First-principles data

r2SCAN+rVV10 run on Li-doped rocksalt ZnO with 4.17% cation substitution and charge-compensating vacancies on 2.08% of the oxygen sites, stress-free, one quasi-random Zn46Li2O47 cell (remark: this method missed its lab check) finished: total energy difference with respect to the wurtzite phase = 117.8 meV per formula unit
GGA-PBEsol run on B3-type ZnO with cation-site occupancies of 4.17% Na and 4.17% In, stress-free, one quasi-random Zn44Na2In2O48 cell (remark: not checked against measurements) finished: total energy difference with respect to the wurtzite phase = 25.5 meV per formula unit
r²SCAN run on layered hexagonal (held flat) Al0.75Sc0.25N with C on 2.08% of the anion sites and O on 2.08% of the anion sites, stress-free, one quasi-random Al36Sc12CN46O cell (remark: not checked against measurements) finished: total energy difference with respect to the wurtzite phase = 122.8 meV per formula unit
r²SCAN run on layered hexagonal phase of GaN containing lithium at 2.08% and hafnium at 4.17% of the cation sites, constrained to stay flat, stress-free, one quasi-random Ga45Hf2LiN48 cell (remark: not checked against measurements) finished: total energy difference with respect to the wurtzite phase = 420.2 meV per formula unit
HSE06 on r2SCAN+rVV10 geometries run on rock salt AlN with Be on 16.7% of the cation sites and Ge on 16.7% of the cation sites, stress-free, one quasi-random Al32Be8Ge8N48 cell (remark: the same calculation in r2SCAN+rVV10 missed its lab check) finished: total energy difference with respect to the wurtzite phase = 493.6 meV per formula unit
LDA run on layered hexagonal phase of AlN containing zinc at 25% and germanium at 25% of the cation sites, constrained to stay flat, stress-free, one quasi-random Al24Zn12Ge12N48 cell (remark: not checked against measurements) finished: total energy difference with respect to the wurtzite phase = 350.3 meV per formula unit
HSE06 on r2SCAN+rVV10 geometries run on zincblende Zn₀.₆₇Mg₀.₃₃O with 4.17% Sc and 2.08% charge-compensating vacancies on the cation sublattice, stress-free, one quasi-random Zn29Mg16Sc2O48 cell (remark: not checked against measurements) finished: total energy difference with respect to the wurtzite phase = 46.3 meV per formula unit
r2SCAN+rVV10 run on layered hexagonal phase of GaN containing calcium at 25% and tin at 25% of the cation sites, constrained to stay flat, stress-free, one quasi-random Ga24Ca12Sn12N48 cell (remark: not checked against measurements) finished: total energy difference with respect to the wurtzite phase = 229.7 meV per formula unit
GGA-PBEsol run on layered hexagonal phase of Al₀.₇₅Sc₀.₂₅N containing zinc at 2.08% and hafnium at 2.08% of the cation sites, constrained to stay flat, stress-free, one quasi-random Al34Sc12HfZnN48 cell (remark: not checked against measurements) finished: total energy difference with respect to the wurtzite phase = 73.3 meV per formula unit
r²SCAN run on layered hexagonal (held flat) AlN with Li on 8.33% of the cation sites and Ti on 16.7% of the cation sites, stress-free, one quasi-random Al36Ti8Li4N48 cell (remark: not checked against measurements) finished: total energy difference with respect to the wurtzite phase = 85.2 meV per formula unit
LDA run on rocksalt-structured GaN with 2.08% of its cation sites taken by Li and 4.17% by Si, stress-free, one quasi-random Ga45Si2LiN48 cell (remark: the same calculation in r2SCAN+rVV10 missed its lab check) finished: total energy difference with respect to the wurtzite phase = 829.1 meV per formula unit
LDA run on zinc blende GaN with Fe on 8.33% of the cation sites, stress-free, one quasi-random Ga44Fe4N48 cell (remark: not checked against measurements; an electronic state is unsure) finished: total energy difference with respect to the wurtzite phase = 8.5 meV per formula unit
LDA run on rock salt AlN with P on 8.33% of the anion sites, stress-free, Al48P4N44 cell (remark: the same calculation in r2SCAN+rVV10 missed its lab check) finished: total energy difference with respect to the wurtzite phase = 334.2 meV per formula unit
GGA-PBEsol run on B3-type AlN with cation-site occupancies of 12.5% Sr and 12.5% Ti, stress-free, one quasi-random Al36Sr6Ti6N48 cell (remark: not checked against measurements) finished: total energy difference with respect to the wurtzite phase = 57.9 meV per formula unit
HSE06 on r2SCAN+rVV10 geometries run on rocksalt-structured Al₀.₆₇Sc₀.₃₃N with 4.17% of its cation sites taken by Ca and 4.17% by Ti, stress-free, one quasi-random Al28Sc16Ti2Ca2N48 cell (remark: the same calculation in r2SCAN+rVV10 missed its lab check) finished: total energy difference with respect to the wurtzite phase = 99.1 meV per formula unit
LDA run on zincblende Al₀.₇₅Sc₀.₂₅N with 4.17% of the cations replaced by Hf and 4.17% of the anions by C, stress-free, one quasi-random Al34Sc12Hf2C2N46 cell (remark: not checked against measurements) finished: total energy difference with respect to the wurtzite phase = 114.8 meV per formula unit